Nb$_{4}$Ru$_{2}$Mo$_{3}$ (P$\bar{3}$m1) was studied in hybrid DFT (HSE06) (remark: doubtful: it includes the strain energy of another functional's geometry), where its formation energy equals -0.3 eV/atom.